Calculated properties

When Au3TaTe4 [P-43m] is calculated with r2SCAN, the elastic stiffness c44 is 16.41 GPa, the polycrystalline Poisson's ratio ν (Hill average) is 0.262, the isotropic aggregate VP is 2.465 km s⁻¹, the transverse elastic wave velocity in the polycrystal is 1.400 km s⁻¹ and the θD^el is 147.5 K.

When KAlSe2 [R-3m] is calculated with PET-OMat-S (machine-learned potential), the elastic stiffness c44 is 22.59 GPa, the polycrystalline Poisson's ratio ν (Hill average) is 0.260, the isotropic aggregate VP is 4.451 km s⁻¹, the transverse elastic wave velocity in the polycrystal is 2.536 km s⁻¹ and the θD^el is 288.9 K.

When Mg3In2Se6 [R3] is calculated with PET-OMat-S+D3(BJ) (machine-learned potential), the elastic stiffness c44 is 13.78 GPa, the highest Gamma-point phonon wavenumber of the calculated cell is 336.9 cm⁻¹, the polycrystalline Poisson's ratio ν (Hill average) is 0.310, the isotropic aggregate VP is 3.522 km s⁻¹, the transverse elastic wave velocity in the polycrystal is 1.848 km s⁻¹ and the θD^el is 204.2 K.

When Ca3PBr3 [Pm-3m] is calculated with LDA, the elastic stiffness c44 is 17.91 GPa, the polycrystalline Poisson's ratio ν (Hill average) is 0.256, the isotropic aggregate VP is 4.916 km s⁻¹, the transverse elastic wave velocity in the polycrystal is 2.816 km s⁻¹ and the θD^el is 312.5 K.

When Ga4AlP5 [I-4] is calculated with PET-OMAD-S (machine-learned potential), the elastic stiffness c44 is 57.77 GPa, the polycrystalline Poisson's ratio ν (Hill average) is 0.264, the empirical-model Hv is 6.702 GPa, the isotropic aggregate VP is 6.045 km s⁻¹, the transverse elastic wave velocity in the polycrystal is 3.421 km s⁻¹ and the θD^el is 416.1 K.

We ran PET-OMat-S+D3(BJ) (machine-learned potential) on RbBaBi [P4/nmm] and found that its elastic stiffness c44 is 4.43 GPa, its polycrystalline Poisson's ratio ν (Hill average) is 0.309, its isotropic aggregate VP is 2.198 km s⁻¹, its transverse elastic wave velocity in the polycrystal is 1.155 km s⁻¹ and its θD^el is 102.8 K.

We ran PET-MAD-S 1.6 (machine-learned potential) on NbSi5C6 [P3m1] and found that its elastic stiffness c44 is 101.9 GPa, its polycrystalline Poisson's ratio ν (Hill average) is 0.223, its isotropic aggregate VP is 10.11 km s⁻¹, its transverse elastic wave velocity in the polycrystal is 6.038 km s⁻¹ and its θD^el is 895.6 K.

When LuZnAsO [P4/nmm] is calculated with PET-MAD-S 1.6 (machine-learned potential), the elastic stiffness c44 is 18.81 GPa, the polycrystalline Poisson's ratio ν (Hill average) is 0.312, the isotropic aggregate VP is 3.941 km s⁻¹, the transverse elastic wave velocity in the polycrystal is 2.061 km s⁻¹ and the θD^el is 269.6 K.